First-principles data

[optPBE-vdW] W2VS4Te2 in P3m1: D(E) averaged from about 0.2 eV below to about 0.2 eV above E_F = 0.267 states/eV per atom, spin polarization near the Fermi level = -17.81 %, largest local magnetic moment (spin contribution) = 0.646 Bohr magnetons
[SOGGA] AlBiS in No. 36, biaxial ε_∥ = -3%, (001) plane: D(E) averaged from about 0.2 eV below to about 0.2 eV above E_F = 0.134 states/eV per atom, average of the two in-plane principal stresses (tension taken as positive) = -3.281 GPa